{"formula": "amorphous indium gallium zinc oxide with an atomic ratio of In:Ga:Zn = 4:2:3", "case": "O atom (bonded to 2 In and 1 Zn; 2.95 Å from the defect) at an O vacancy holding one H (charge +1; as H on metal; the missing O was bonded to 1 In, 1 Ga and 2 Zn; nearest metals Ga at 1.7 Å, Zn at 2.1 Å, In at 2.5 Å, Zn at 2.8 Å and Zn at 3.5 Å)", "xc": "DFT (r2SCAN)", "remark": "such values missed their lab check; a learned potential made the glass", "quadrupole coupling C_Q of ¹⁷O [MHz]": 4.67, "field-gradient asymmetry η": 0.56}
{"formula": "gas-phase bond cleavage in TaS2⁻ yielding TaS + S⁻", "xc": "ωB97M-V//ωB97X-D3(BJ)", "remark": "not checked against measurements; spin-contaminated; a ground state's spin is unsure", "dissociation energy at 0 K [eV]": 5.43}
{"formula": "scission of surface-bound Ni(PF3)2 into surface-bound Ni(PF3) and PF3 on the Al/Ni termination of NiAl(110)", "xc": "r²SCAN+rVV10//rev-vdW-DF2", "remark": "this method puts whole depositions too far uphill", "reaction energy (each species adsorbed separately) [eV]": 0.35}
{"formula": "the aqueous half-reaction [Cu(N2H4)(H2O)5]²⁺ + e⁻ ⇌ [Cu(N2H4)(H2O)3]⁺ + 2 H2O", "case": "ligand, in any protonation state: hydrazine", "xc": "ωB97M-V/SMD//B3LYP-D4 with 12 explicit outer waters", "remark": "the method's mean absolute error on like measurements is 0.19 V", "standard reduction potential vs SHE [V]": 0.28}
{"formula": "SiH4 on an amorphous SiO2 surface with an Si-CH3 density of 4.1 nm⁻²", "case": "intact molecule, surface coverage 0.69 nm^-2", "xc": "r²SCAN+rVV10", "remark": "one small patch, and a learned potential made the glass", "deformation energy of the surface [eV]": 0.00, "deformation energy of the adsorbate [eV]": 0.00, "interaction energy of the deformed adsorbate and surface [eV]": -0.28, "nonlocal dispersion term of the adsorption energy [eV]": -0.20, "zero-point energy change on adsorption [eV]": 0.04, "highest harmonic wavenumber of the adsorbate [cm-1]": 2254}
{"formula": "Al/Sc-terminated Al3Sc(111) with adsorbed BO", "xc": "optB88-vdW//rev-vdW-DF2", "remark": "the same calculation in rev-vdW-DF2 missed its lab check", "formation energy (against BH3(g), H2O(g) and H2(g)) [eV]": -1.71}
{"formula": "amorphous InGaZnO4 of low density (4.75 g/cm³)", "case": "Ga atom (bonded to 4 O; 3.28 Å from the defect) at interstitial H (charge +1; as a hydroxyl; nearest metals Ga at 2.4 Å, In at 2.7 Å, Ga at 3.3 Å, Zn at 3.5 Å and Ga at 3.7 Å)", "xc": "DFT (r2SCAN)", "remark": "such values missed their lab check; a learned potential made the glass", "quadrupole coupling C_Q of ⁷¹Ga [MHz]": -8.5, "field-gradient asymmetry η": 0.75}
{"formula": "polar Pca2₁ ZrO2 containing Sb on 6.25% of cation sites together with compensating O-site vacancies on 1.56% of O sites", "case": "zero stress, one Zr30Sb2O63 special quasirandom structure (SQS)", "xc": "r²SCAN+rVV10", "mean Born effective charge of Sb [e]": 4.45, "mean Born effective charge of Zr [e]": 5.39, "mean Born effective charge of O [e]": -2.71}